Task: estimate the r2SCAN molecular dynamics result for the Ga primary knock-on atom (PKA) in GaN (P63mc) (wz structure, 4 N nearest neighbours, 192 atoms at 0 K, kick direction [-0.7 1 -0.3 0.12], angular offset 50° from a neighbour bond, impact parameter 0.8 Å relative to the Ga atom 3.1 Å along the path, one simulation with 35.7 eV kinetic energy given to the PKA).
Answer: kinetic energy of the struck atom (at 57.61 fs) 1.30 eV, kinetic energy of the struck atom (at 87.96 fs) 0.13 eV, kinetic energy of the struck atom (at 129.76 fs) 0.16 eV, kinetic energy of the struck atom (at 194.95 fs) 0.12 eV, kinetic energy of the struck atom (at 290.02 fs) 0.24 eV and kinetic energy of the struck atom (at 436.63 fs) 0.01 eV

Task: estimate the r2SCAN ΔSCF result for a Ga atom (with a share of the trapped electrons; neighbours O at 1.84, 1.90 and 1.91 Å; nearest metal Ga at 2.44 Å; 4.29 Å from the defect) at interstitial H (charge -1; as a hydroxyl; nearest metals Ga at 2.2 Å, Zn at 2.5 Å, Ga at 2.5 Å, Ga at 2.7 Å and Ga at 3.1 Å) in a-GaZnO (Ga:Zn = 5:1) (remark: not checked against measurements; a learned potential made the glass; metals trap two of the electrons; includes a lasting rearrangement of the glass; without the cell's charged background, about 0.2 eV higher per unit of positive charge).
Answer: core-level Ga 2p binding-energy shift (relative to its element's mean in the defect-free film) -1.24 eV